DFT results

* K2FeP2S6 in P21/c: DFT-r2SCAN hull distance 0.0 meV per atom, cohesive energy 3.62 eV per atom, calculated density 2.38 g/cc
* Cr2O8Rb3Tl in P-3m1, trigonal: r²SCAN with spin–orbit coupling spin-splitting energy ΔE (VB) 0.00 meV, valence-band spin-splitting strength α_v 0.00 eV Å, spin splitting of the conduction band 0.00 meV, spin-splitting coefficient α_CB 0.00 eV Å
* BO2SeY in Cmc2_1, orthorhombic: DFT-r2SCAN effective mass of electrons 1.30 m0
* C20H20S2 in P-1, triclinic: DFT-HSE06 theoretical smallest direct gap 3.37 eV, theoretical band gap including spin-orbit coupling 3.37 eV
* ordered BaSn0.5Ge0.5 in P2_1/m, monoclinic: DFT-r2SCAN Ba 5p orbital occupancy per atom 6.0, centroid of the occupied Ba 5p PDOS (E_F = 0) -14.30 eV, Sn 5s orbital occupancy per atom 1.6, centroid of the occupied Sn 5s PDOS (E_F = 0) -7.18 eV, Sn 5p orbital occupancy per atom 3.5, centroid of the occupied Sn 5p PDOS (E_F = 0) -2.01 eV
* Fe2PSn in Pmmn, orthorhombic: DFT-r2SCAN B_0 92 GPa
* IrAs3 in Im-3, 193Ir Mössbauer spectrum: DFT-r2SCAN Ir isomer shift relative to Ir metal -0.13 mm/s
* Ba2Nb3O10Rb in P4/mmm, tetragonal: r²SCAN shifted to the HSE06 gap ordinary refractive index at 589 nm 2.12, refractive index at 589 nm for light polarized along c 2.13
* Zr2VAg in P4/mmm: DFT-r2SCAN Drude plasma energy ħΩ_p 3.22 eV, v_F,rms 3.13 ×10⁵ m/s, product of electrical resistivity ρ and carrier mean free path λ 15.7 ×10⁻¹⁶ Ω m², smallest intraband plasma frequency 2.48 eV, ω_p,max 3.53 eV, resistivity × MFP along the best axis 12.9 ×10⁻¹⁶ Ω m²
* Er2O11Te4 in C2/c, monoclinic: DFT-r2SCAN (remark: 4f levels left out) hull distance 0.0 meV per atom, calculated density 6.99 g/cc, formation energy per atom including spin-orbit coupling -2.002 eV per atom
* Rh2Y2Zn in C2/c, monoclinic: DFT-r2SCAN 4d-projected local density of states at the Fermi level per eV per yttrium atom 0.57, 4d-projected local density of states at the Fermi level per eV per rhodium atom 0.33, 3d-projected local density of states at the Fermi level per eV per zinc atom 0.013
* BaMoO3 in C222_1, orthorhombic: r²SCAN+U stiffness coefficient c11 190 GPa, stiffness coefficient c12 82.0 GPa, stiffness coefficient c13 53.1 GPa, stiffness coefficient c22 191 GPa, stiffness coefficient c23 69.8 GPa, stiffness coefficient c33 126 GPa
* Y2Zn2InAl in Cm: DFT-r2SCAN distance between the nearest zinc and aluminum atoms 2.59 Å, distance between the nearest zinc and indium atoms 2.69 Å, distance between the nearest yttrium and zinc atoms 2.99 Å
* AgCl5PuRb in C2/c, monoclinic: r²SCAN+rVV10 atomic volume 30.8 Å³/atom
* ordered W0.5Mo0.5Se1.5S0.5 in P-6m2, hexagonal: r²SCAN+rVV10 effective mass of electrons 0.43 m0
* ordered Cd0.5Zn0.5O in P3m1, trigonal: r²SCAN shifted to the HSE06 gap long-wavelength limit of the optical refractive index n_∞ 2.17, ion-clamped dielectric constant 4.71, n(589 nm) 2.25, static electronic birefringence 0.054, birefringence at 589 nm 0.220, threshold energy for direct absorption of 1 per micrometer 1.49 eV
* Ca3InPt8 in R3m, rhombohedral: DFT-r2SCAN unscreened Drude plasma energy 3.73 eV, unscreened plasma energy (minimum over polarisation directions) 3.54 eV, negative of the ratio of the real to the imaginary part of the permittivity at 633 nm 0.12, solar-weighted absorptance of an optically thick sample 39 %, T_lum (film thickness 10 nm) 22 %, width of the photon-energy range with hyperbolic dispersion 0.00 eV
* La2O10Ti3V in C222, orthorhombic: r²SCAN+U atomic volume 11.9 Å³/atom
* AsCl2Rh in P3m1, trigonal: r²SCAN+rVV10 effective mass of electrons 0.67 m0
* Al4Au3La2Sb in P-4m2, tetragonal: DFT-r2SCAN ε_1 at 633 nm 1.9, absorptive part ε_2 of the complex permittivity for 633 nm light 20
* Nd2V2O4(SeO3)4·H2O in C2/c, monoclinic: DFT-r2SCAN distance between the nearest hydrogen and oxygen atoms 0.97 Å, distance between the nearest vanadium and oxygen atoms 1.58 Å, distance between the nearest selenium and oxygen atoms 1.68 Å, distance between the nearest neodymium and oxygen atoms 2.44 Å
* CeGaSn2Cl8 in P-1: r²SCAN+U shifted to the HSE06 gap long-wavelength limit of the optical refractive index n_∞ 1.84, ion-clamped dielectric constant 3.40, n(589 nm) 1.88, static electronic birefringence 0.046, birefringence at 589 nm 0.048, constringence 30
* LaSb2Sn2 in Cmcm, orthorhombic: r²SCAN+rVV10 atomic volume 29.6 Å³/atom
* Br7GaRb4 in C2, monoclinic: r²SCAN with spin–orbit coupling spin-splitting energy ΔE (VB) 5 meV, spin splitting of the conduction band 0.00 meV